InSb2O6 [#162] was studied in r2SCAN+rVV10, where its density equals 6.59 g/cm³, its energy above competing phases equals 167 meV/atom, its cohesive energy equals 4.37 eV/atom and its states at Fermi level equals 0.13 per eV per atom.

BiRh3S6 [#163] was studied in r2SCAN+rVV10, where its density equals 5.68 g/cm³, its energy above competing phases equals 85 meV/atom and its cohesive energy equals 4.36 eV/atom.

CaMg2P2 [P-3m1] was studied in DFT (r2SCAN), where its density equals 2.32 g/cm³, its energy above competing phases equals -109 meV/atom and its cohesive energy equals 3.60 eV/atom.

Within DFT (PBEsol), orthorhombic CrB is found to have a density of 6.41 g/cm³, an energy above competing phases of 10 meV/atom and a states at Fermi level of 0.67 per eV per atom. Measurements on it find a density of 6.1 g/cm³ (288 K).

Within DFT (r2SCAN), Y2Co3Al9 [#63] is found to have a density of 4.57 g/cm³, an energy above competing phases of -5 meV/atom, a cohesive energy of 4.44 eV/atom and a states at Fermi level of 0.41 per eV per atom.

Within DFT (r2SCAN), SnTa2MoSe3S3 [#173] is found to have a density of 6.78 g/cm³, an energy above competing phases of 15 meV/atom and a cohesive energy of 5.04 eV/atom.

Ca2Lu2TaN5 [C2] was studied in DFT (r2SCAN), where its density equals 8.49 g/cm³, its energy above competing phases equals 44 meV/atom and its cohesive energy equals 6.14 eV/atom.

Within DFT (r2SCAN), LiRu7Rh4 [#187] is found to have a density of 11.51 g/cm³, an energy above competing phases of 41 meV/atom, a cohesive energy of 5.63 eV/atom and a states at Fermi level of 0.93 per eV per atom.

Within DFT (r2SCAN), KGa(CN2)2 [I4/mcm] is found to have a density of 2.56 g/cm³, an energy above competing phases of 52 meV/atom and a cohesive energy of 5.05 eV/atom.

Within DFT (PBEsol), Mg2HfB6 [#65] is found to have a density of 5.64 g/cm³ and a states at Fermi level of 0.18 per eV per atom.

Ag4Bi3 [#71] was studied in vdW-DF3-opt2, where its density equals 10.93 g/cm³, its energy above competing phases equals 115 meV/atom and its states at Fermi level equals 0.35 per eV per atom.

KPtBi [#11] was studied in DFT (r2SCAN), where its density equals 8.16 g/cm³, its energy above competing phases equals -18 meV/atom, its cohesive energy equals 3.36 eV/atom and its states at Fermi level equals 0.336 per eV per atom.

RbTe2O6 [#12] was studied in DFT (r2SCAN), where its density equals 5.37 g/cm³, its energy above competing phases equals -17 meV/atom and its cohesive energy equals 3.75 eV/atom.

CaGeN2 [#166] was studied in r2SCAN+rVV10, where its density equals 5.24 g/cm³, its energy above competing phases equals 293 meV/atom and its cohesive energy equals 4.55 eV/atom.

HfSe3 [#11] was studied in rev-vdW-DF2, where its density equals 7.36 g/cm³, its energy above competing phases equals -23 meV/atom and its states at Fermi level equals 0.09 per eV per atom.

Within DFT (r2SCAN), ErCoGa [Pnma] is found to have a density of 9.36 g/cm³, an energy above competing phases of 13 meV/atom and a states at Fermi level of 0.61 per eV per atom.

LiBaInS3 [Cmcm] was studied in vdW-DF3-opt2, where its density equals 4.46 g/cm³ and its energy above competing phases equals 16 meV/atom.

Within DFT (r2SCAN), CsSnBi [Pnma] is found to have a density of 5.29 g/cm³, an energy above competing phases of 7 meV/atom and a cohesive energy of 2.44 eV/atom.

BaGe2PN5 [#19] was studied in r2SCAN+rVV10, where its density equals 5.35 g/cm³, its energy above competing phases equals 10 meV/atom and its cohesive energy equals 4.92 eV/atom.

WRh2 [Cmcm] was studied in DFT (r2SCAN), where its density equals 15.11 g/cm³, its energy above competing phases equals 49 meV/atom, its cohesive energy equals 6.50 eV/atom and its states at Fermi level equals 0.76 per eV per atom.

Within DFT (r2SCAN), La4LuPb3Ge [#12] is found to have a density of 8.18 g/cm³, a cohesive energy of 4.42 eV/atom and a states at Fermi level of 0.366 per eV per atom.

PtSiP [#14] was studied in DFT (r2SCAN), where its density equals 8.70 g/cm³, its energy above competing phases equals 34 meV/atom and its cohesive energy equals 5.18 eV/atom.

Mn4Co8Ga3Si [R-3m] was studied in DFT (r2SCAN), where its density equals 8.55 g/cm³, its energy above competing phases equals 1 meV/atom, its cohesive energy equals 4.29 eV/atom and its states at Fermi level equals 0.50 per eV per atom.

Within DFT (PBEsol), Nb2Be17 [#166] is found to have a density of 3.39 g/cm³ and a states at Fermi level of 0.21 per eV per atom. Experiment gives Nb2Be17 (R-3m) a density of 3.28 g/cm³ (powder, pycnometry).

Within DFT (r2SCAN), NbSiAs [P4/nmm] is found to have a density of 6.69 g/cm³, an energy above competing phases of -73 meV/atom, a cohesive energy of 5.30 eV/atom and a states at Fermi level of 0.17 per eV per atom.

AgCuZnAlS4 [#82] was studied in r2SCAN+rVV10, where its density equals 4.16 g/cm³, its energy above competing phases equals 58 meV/atom, its cohesive energy equals 3.84 eV/atom and its states at Fermi level equals 0.50 per eV per atom.

LiGe2Br5 [#44] was studied in r2SCAN+rVV10, where its density equals 4.13 g/cm³, its energy above competing phases equals 13 meV/atom and its cohesive energy equals 2.97 eV/atom.

KBa2GaO4 [#62] was studied in DFT (r2SCAN), where its density equals 5.24 g/cm³, its energy above competing phases equals -13 meV/atom and its cohesive energy equals 4.80 eV/atom.

Li2ScZrSb8O15N [#5] was studied in r2SCAN+rVV10, where its density equals 5.21 g/cm³, its energy above competing phases equals 45 meV/atom and its cohesive energy equals 4.85 eV/atom.

Within r2SCAN+U, RhVO4 [Pc] (no spin) is found to have a density of 5.95 g/cm³.

Within DFT (r2SCAN), CoNi [Pmma] is found to have a density of 9.21 g/cm³, an energy above competing phases of -9 meV/atom, a cohesive energy of 4.69 eV/atom and a states at Fermi level of 0.54 per eV per atom.

Zn2PI [#122] was studied in r2SCAN+rVV10, where its density equals 4.75 g/cm³, its energy above competing phases equals -7 meV/atom and its cohesive energy equals 2.52 eV/atom.